Computed values

ωB97M-V//r2SCAN+rVV10 run on methylated amorphous SiO2 (a model of SiOCH), with 2.8 Si-CH3 and 1.4 OH per nm², tricarbonyl(trimethylenemethane)ruthenium adsorbed on a full inhibitor layer of butylphosphonic acid (bound by BuPO3H2 + OH* → PC4H10O3* + H2O; 0.7 per nm²), 1.45 nm² cell (remark: not checked against measurements; one patch of a glass that a learned potential made; the slab may have a lower form) finished: adsorption energy of the intact molecule, negative when bound = -0.65 eV
ωB97M-V//r2SCAN+rVV10 run on amorphous Al2O3 with 7.2 OH/nm², benzenethiol adsorbed, lateral cell area: 1.11 nm² (remark: not checked against measurements; one patch of a glass that a learned potential made; the slab has a lower form) finished: adsorption energy of the intact molecule, negative when bound = -1.13 eV
r2SCAN+rVV10 run on clean TiN(100) surface, tricarbonyl(trimethylenemethane)ruthenium adsorbed on a full inhibitor layer of ethanethiol (bound by EtSH → C2H5S* + ½ H2; 5.0 per nm²), less one molecule per cell,, lateral cell area: 1.78 nm² (remark: not checked against measurements) finished: adsorption energy of the intact molecule, negative when bound = -1.06 eV
optB88-vdW//r2SCAN+rVV10 run on clean ruthenium (10-10) surface, aniline adsorbed, lateral cell area: 0.92 nm² (remark: not checked against measurements; its electronic state is in doubt; r2SCAN+rVV10's magnetism here may be an artefact) finished: adsorption energy of the intact molecule, negative when bound = -2.62 eV
optB88-vdW//r2SCAN+rVV10 run on a-Si3N4 surface bearing 4.3 NH2 groups and 4.3 NH groups per nm², MoO2Cl2 adsorbed on a full inhibitor layer of trichloro(propyl)silane (bound by Si(nPr)Cl3 + H* → SiC3H7Cl2* + HCl; 2.6 per nm²), less one molecule per cell,, lateral cell area: 1.16 nm² (remark: not checked against measurements; one patch of a glass that a learned potential made; the slab has a lower form) finished: adsorption energy of the intact molecule, negative when bound = -0.71 eV
r2SCAN+rVV10 run on clean tungsten (110) surface, (cyclopentadienyl)tris(dimethylamido)hafnium adsorbed on a full inhibitor layer of ethanol (bound by EtOH → C2H5O* + ½ H2; 6.7 per nm²), less one molecule per cell,, lateral cell area: 1.48 nm² (remark: not checked against measurements; the reference layer relaxed to a lower form) finished: adsorption energy of the intact molecule, negative when bound = -0.80 eV